Within r2SCAN+rVV10, the reaction O-H* + MoCp2H2 → O-MoH(C5H5)2* + H2 (MoCp2H2 = bis(cyclopentadienyl)dihydridomolybdenum) at a full inhibitor layer of bis(dimethylamino)dimethylsilane (bound by SiMe2(NMe2)2 + H* → SiC4H12N* + C2H7N; 2.1 per nm²) on OH-terminated amorphous SiO2 (4.1 OH nm⁻²) (in-plane cell area 1.45 nm²) (remark: a spectator ligand has slipped on or left its metal; an unconfirmed saddle; one patch of a glass that a learned potential made; the slab has a lower form) is found to have a transition-state Bader charge of the reacting O atom of -1.45 e and a transition-state Bader charge of the reacting Mo atom of 1.47 e.